| Compound | Symmetry | Method | Remark | Result |
|---|---|---|---|---|
| BaIn<sub>2</sub>Se<sub>2</sub>Te<sub>2</sub> | #66 | PBEsol | - | volume 34 Å³/atom |
| AgCuCdSiTe<sub>4</sub> | #82 | PET-OMat-S (machine-learned potential) | without LO-TO splitting | maximum zone-center phonon frequency (no LO-TO splitting) 331 1/cm |
| Hf<sub>3</sub>TaC<sub>2</sub>N<sub>2</sub> | #123 | r2SCAN | - | room-temperature resistivity 28 uOhm cm |
| BaMnP | #129 | PBEsol | - | heat of formation -0.8 eV per atom |